Crystal	Space group	System	Functional	Remark	Result
LiMg26Se27	Fm-3m	-	B3LYP	-	net spin moment 0.00 μ_B/atom
PrCo₂As₂	I4/mmm	(0 0 1) surface, slab: large	DFT (r2SCAN)	-	r²SCAN adsorption energy of H -0.47 eV
potassium carbodiimide	C2/m	-	evGW0 from r²SCAN	-	minimum vertical QP gap in eigenvalue-only self-consistent GW with fixed W (evGW0) 6.30 eV
Sc₃Ge₂	P4/mbm	nitrogen in an interstitial position (Nᵢ)	DFT (r2SCAN)	in a cell of 20 atoms	Eb of one added N atom 3.43 eV; excess volume of the cell with one added N atom over the pristine cell 0.0 Å^3